Computed values

Compound & Space group & Method & Mean Ta-site bond distance (CN = 3) [angstrom] \\
\hline
Nb$_4$Ta$_2$C$_3$ & C2/m, no. 12 & r²SCAN & 2.189 \\